First-principles data

- AuAg₄Sn (space group C2/m, #12): r2SCAN ⟨d⟩ from the Au site to its 12 NNs 2.953 angstrom
- TaNbPt2Au8 (space group C2/m): r2SCAN ⟨d⟩ from the Au site to its 12 NNs 2.909 angstrom